Simulation summary

Within strained cells' levels (r2SCAN, without spin-orbit coupling), ordered PbSe₀.₅S₀.₅ (R3̄m) is found to have a hole deformation potential Ξh of 3.9 eV.

Within strained cells' levels (r2SCAN, without spin-orbit coupling), Mg₂AsN₃ (Cmc2₁) is found to have a hole deformation potential Ξh of 2.8 eV.

orthorhombic ZnGeN2 (Pna21) was studied in strained cells' levels (r2SCAN, without spin-orbit coupling), where its hole deformation potential Ξh equals 1.8 eV.

Within strained cells' levels (r2SCAN, without spin-orbit coupling), chalcopyrite BeSnAs2 (I-42d) is found to have a hole deformation potential Ξh of 2.2 eV.

Within strained cells' levels (r2SCAN, without spin-orbit coupling), β-GaAgO₂ (temperature: 300, bands: hse06, carriers: holes, doping: 19) is found to have a hole deformation potential Ξh of 3.1 eV.

AgGaTe2 (I-42d) was studied in strained cells' levels (r2SCAN, without spin-orbit coupling), where its hole deformation potential Ξh equals 2.6 eV.

Within strained cells' levels (r2SCAN, without spin-orbit coupling), corundum-type In₂O₃ (R3̄c) is found to have a hole deformation potential Ξh of 1.0 eV.

Ag₂Ca₄O₇ (P2₁/c) was studied in strained cells' levels (r2SCAN, without spin-orbit coupling), where its hole deformation potential Ξh equals 1.9 eV.

Within strained cells' levels (r2SCAN, without spin-orbit coupling), CdMgSi₂As₄ (I4̄) is found to have a hole deformation potential Ξh of 1.5 eV.

Within strained cells' levels (r2SCAN, without spin-orbit coupling), AlSrSiN₃ (Cc) (temperature: 600, bands: hse06, carriers: holes, doping: 19) is found to have a hole deformation potential Ξh of 2.5 eV.

LaPN₂ (C2/c) was studied in strained cells' levels (r2SCAN, without spin-orbit coupling), where its hole deformation potential Ξh equals 1.7 eV.

Within strained cells' levels (r2SCAN, without spin-orbit coupling), brownmillerite In₂Ba₂O₅ is found to have a hole deformation potential Ξh of 1.8 eV.

Al₂Sr₃As₄ (C2/c) was studied in strained cells' levels (r2SCAN, without spin-orbit coupling), where its hole deformation potential Ξh equals 2.4 eV.

Within strained cells' levels (r2SCAN, without spin-orbit coupling), SnSi2Te6 (C2/c) is found to have a hole deformation potential Ξh of 2.0 eV.

Within strained cells' levels (r2SCAN, without spin-orbit coupling), In₄BaSe₇ (Pmn2₁) is found to have a hole deformation potential Ξh of 2.4 eV.

Within strained cells' levels (r2SCAN, without spin-orbit coupling), ThSe2 (Pnma) is found to have a hole deformation potential Ξh of 1.7 eV.

zinc-blende CdS (F4̄3m) (temperature: 300, bands: hse06, carriers: holes, doping: 19) was studied in strained cells' levels (r2SCAN, without spin-orbit coupling), where its hole deformation potential Ξh equals 1.6 eV.

Within strained cells' levels (r2SCAN, without spin-orbit coupling), Cu₂Ba₄O₇ (P2₁/c) is found to have a hole deformation potential Ξh of 1.5 eV.

Within strained cells' levels (r2SCAN, without spin-orbit coupling), Zn₂GeTe₄ (I4̄2m) is found to have a hole deformation potential Ξh of 2.1 eV.

ScBi₃S₆ (P2₁/m) (temperature: 600, bands: hse06, carriers: holes, doping: 19) was studied in strained cells' levels (r2SCAN, without spin-orbit coupling), where its hole deformation potential Ξh equals 0.9 eV.

Within strained cells' levels (r2SCAN, without spin-orbit coupling), Bi₂Mg₂Ca (P3̄m1) is found to have a hole deformation potential Ξh of 3.4 eV.

Within strained cells' levels (r2SCAN, without spin-orbit coupling), CuAlTe2 (I-42d) is found to have a hole deformation potential Ξh of 1.3 eV.

zinc-blende BePo (F4̄3m) (temperature: 600, bands: hse06, carriers: holes, doping: 19) was studied in strained cells' levels (r2SCAN, without spin-orbit coupling), where its hole deformation potential Ξh equals 2.0 eV.

ZnMg₂Te₃ (Cc) was studied in strained cells' levels (r2SCAN, without spin-orbit coupling), where its hole deformation potential Ξh equals 1.9 eV.